Simulation summary

crystal, space group, system, functional, remark, result
ordered Hf0.25Ti0.75Si, Pm, +2% biaxial strain in the (001) plane, optB86b-vdW, -, mean density of states in a window of roughly ±0.2 eV centred on EF 0.312 states/eV per atom
Se7Te5, P1, -, r2SCAN+D3(BJ), doubtful: it relaxed to a cell whose proportions differ from the given one's by over 8%, volume 30 Å3/atom
Li4Cr3Ni3O12, F222, -, DFT (r2SCAN), -, largest atomic spin magnetic moment 2.580 Bohr magnetons
LiZrPt2, Fm-3m, at 2 GPa, DFT (PBEsol), -, volume 16 Å3/atom
GaSSeTl, -, 2D form, DFT (PBEsol), doubtful, conduction band minimum below the vacuum level 5.1 eV
AgAsClIn, P3m1, +1% biaxial strain in the (0001) plane, BLYP, -, E(ε) − E(0) 0.992 meV atom⁻¹; ⟨σ∥⟩ (tension positive) 0.600 GPa
AlGaNSb, Pc, +0.5% uniaxial strain along [001], DFT (PBE), -, mean density of states in a window of roughly ±0.4 eV centred on EF 0.112 states/eV per atom; E(ε) − E(0) 0.173 meV atom⁻¹; uniaxial tensile stress (negative in compression) 0.707 GPa
MnCoIr, Imma, -, DFT (PBEsol), not the ground state, mean density of states in a window of roughly ±0.2 eV centred on EF 1.216 states/eV per atom; spin polarization P close to the Fermi level -11.62 %; largest atomic spin magnetic moment 3.631 Bohr magnetons
NbP, I41md, -4.5% biaxial strain in the (100) plane, DFT (LDA), -, volume 15 Å3/atom
InO3Sc, Cc, -, MACE-MPA-0 (machine-learned potential), -, bulk elastic modulus 151 GPa
ordered In2S2.5Se0.5, C2, -, DFT (LDA), -, ΔEf -0.6 eV per atom
ordered Hf0.25Zr0.25Ti0.5Si2, Amm2, -, r2SCAN+SOC, -, mean density of states in a window of roughly ±0.4 eV centred on EF 0.243 states/eV per atom